Computed values

crystal & system & functional & remark & result \\
\hline
Si diffusion along the Σ19 (331)[1-10] symmetric tilt grain boundary in fcc Al & - & r²SCAN & this method missed its lab check & energy of substitutional Si relative to the lowest-energy Si configuration there 0.00 eV; energy of the Si_Al–V_Al pair relative to the most stable Si state there 0.48 eV; E(Si interstitial or interstitialcy) − E(most stable Si state there) 0.16 eV \\
amorphous InGaZnO$_{4}$ surface model (OH coverage = 6.9 nm⁻²) & band of the antisymmetric W-O stretch of O bonded to Ga and W (mixed with the Ga-O stretch of O bonded to Ga and W; one mode per cell) at the reacting site after the step O-H* + O-WF5* → (O)2WF4* + HF (earlier: WF6 binds at O-H and loses F as HF), 1.2 nm² surface cell & GGA-PBEsol & such values missed their lab check in r2SCAN+rVV10; one small patch, and a learned potential made the glass; the product may have lower forms & harmonic wavenumber 791 cm⁻¹ \\